First-principles data

At the DFT (LDA) level, chalcopyrite CuBSe2 in I-42d shows a V/N of 16.1 Å3/atom.
According to MS2, SnBa3O5 in P-43m has a V/N of 20.7 Å3/atom.
At the DFT-PBEsol level, parkerite-type Bi2Pd3Se2 shows a V/N of 21.3 Å3/atom.
At the DFT-r2SCAN level, AlCo2Nb2 in Immm shows a V/N of 14.2 Å3/atom.
At the MACE-MPA-0 (machine-learned potential) level, SrZrTeO6 in P312 (at 9 GPa) shows a V/N of 14.1 Å3/atom.
According to DFT-PBEsol, GaNiHf in P-62m has a V/N of 15.0 Å3/atom.
According to DFT-r2SCAN, Al2Te3 in I41md (+3.6% uniaxial strain parallel to [110]) has a V/N of 36.2 Å3/atom.
According to DFT-r2SCAN, Sc2MgN in P63/mmc (biaxially strained by -3% in the (0001) plane) has a V/N of 17.0 Å3/atom.